Computed values

With DFT (r2SCAN), we obtain for Co_C at the 90° Shockley partial in C (Fd-3m) (Burgers vector 1/6⟨112⟩, line along ⟨110⟩, glide plane (111), core structure: glide set, with the double-period reconstruction, one defect per 10.1 Å of line) (remark: not checked against measurements) a charge transition level ε(+1/0) at the dislocation core, relative to the bulk VBM of 0.64 eV, a charge transition level ε(0/-1) at the dislocation core, relative to the bulk VBM of 2.21 eV, a charge transition level ε(-1/-2) at the dislocation core, relative to the bulk VBM of 2.55 eV, a charge transition level ε(+1/0) in the bulk, relative to the VBM of 1.60 eV, a charge transition level ε(0/-1) in the bulk, relative to the VBM of 2.96 eV and a charge transition level ε(-1/-2) in the bulk, relative to the VBM of 4.20 eV.

Calculations on substitutional Mn on the Si site at the interstitial-type Frank partial dislocation in Si (Fd-3m) (Burgers vector 1/3⟨111⟩, line along ⟨110⟩, fault plane (111), core structure: 5/7 ring, with every atom fourfold, one defect per 15.4 Å of line) with DFT (r2SCAN) (remark: not checked against measurements) yield a charge transition level ε(0/-1) at the dislocation core, relative to the bulk VBM of 0.35 eV, a charge transition level ε(+1/0) in the bulk, relative to the VBM of 0.17 eV and a charge transition level ε(0/-1) in the bulk, relative to the VBM of 0.51 eV.

Calculations on substitutional N on the Si site at the Si-core 30° Shockley partial in the basal plane of SiC (P63mc) (4H polytype, Burgers vector 1/3⟨1-100⟩, line along ⟨11-20⟩, glide plane (0001), core structure: glide set, with its core atoms paired along the line, one defect per 12.3 Å of line) with DFT (r2SCAN) (remark: not checked against measurements) yield a charge transition level ε(+1/0) at the dislocation core, relative to the bulk VBM of 0.95 eV, a charge transition level ε(0/-1) at the dislocation core, relative to the bulk VBM of 1.67 eV, a charge transition level ε(+1/0) in the bulk, relative to the VBM of 1.33 eV and a charge transition level ε(0/-1) in the bulk, relative to the VBM of 1.83 eV.

Calculations on interstitial Ni at the P core of the 90° Shockley partial in GaP (F-43m) (Burgers vector 1/6⟨112⟩, line along ⟨110⟩, glide plane (111), core structure: glide set, with the double-period reconstruction, one defect per 15.4 Å of line) with DFT (r2SCAN) (remark: not checked against measurements; includes the potential of a charged line, which depends on the cell) yield a charge transition level ε(0/-2) at the dislocation core, relative to the bulk VBM of 0.61 eV.

Calculations on copper interstitial at the Sb-core 30-degree Shockley partial in AlSb (F-43m) (Burgers vector 1/6⟨112⟩, line along ⟨110⟩, glide plane (111), core structure: glide set, with its core atoms paired along the line, one defect per 17.5 Å of line) with DFT (r2SCAN) (remark: not checked against measurements) yield a charge transition level ε(+1/-1) in the bulk, relative to the VBM of 1.04 eV.

Calculations on arsenic on the aluminum sublattice at the Al core of an undissociated 60° perfect dislocation in AlAs (F-43m) (Burgers vector 1/2⟨110⟩, line along ⟨110⟩, glide plane (111), core structure: glide set, with a 5/7 ring and a single period, one defect per 16.1 Å of line) with DFT (r2SCAN) (remark: not checked against measurements) yield a charge transition level ε(0/-2) at the dislocation core, relative to the bulk VBM of 1.11 eV, a charge transition level ε(+2/+1) in the bulk, relative to the VBM of 0.39 eV and a charge transition level ε(+1/0) in the bulk, relative to the VBM of 0.87 eV.

Calculations on Cr_Ge at the 30° Shockley partial in Ge (Fd-3m) (Burgers vector 1/6⟨112⟩, line along ⟨110⟩, glide plane (111), core structure: glide set, with its core atoms paired along the line, one defect per 16.1 Å of line) with DFT (r2SCAN) (remark: not checked against measurements) yield a charge transition level ε(0/-1) in the bulk, relative to the VBM of 0.32 eV.

Calculations on interstitial Cu at the Ga core of the vacancy-type Frank partial dislocation in GaAs (F-43m) (1/3⟨111⟩ partial dislocation, line along ⟨110⟩, fault in the (111) plane, core configuration of lowest energy found, periodic images of the defect 16.0 Å apart along the line) with HSE06 on r2SCAN geometries (remark: not checked against measurements; includes the potential of a charged line, which depends on the cell) yield a charge transition level ε(+1/-1) at the dislocation core, relative to the bulk VBM of 0.86 eV.

With HSE06 on r2SCAN geometries, we obtain for Si on Ga's site at the Sb core of the 90° Shockley partial in GaSb (F-43m) (Burgers vector 1/6⟨112⟩, line along ⟨110⟩, glide plane (111), core structure: glide set, with the double-period reconstruction, one defect per 17.3 Å of line) (remark: not checked against measurements; includes the potential of a charged line, which depends on the cell; an electronic state is unsure) a charge transition level ε(+1/-1) at the dislocation core, relative to the bulk VBM of 0.27 eV and a charge transition level ε(-1/-3) at the dislocation core, relative to the bulk VBM of 0.39 eV.